Nb2O5 (space group Pbam); PBE+D2 (remark: doubtful: it includes the strain energy of another functional's geometry); relative energy E_rel (reference: I4/mmm structure) -85.47 meV per atom
SiO2 (space group P6222); GGA-PBE; relative energy E_rel (reference: I4/mmm structure) -2.20 meV per atom
orthorhombic O5Ta2 (space group Pmmn, No. 59); GGA-PBEsol; relative energy E_rel (reference: I4/mmm structure) -149.8 meV per atom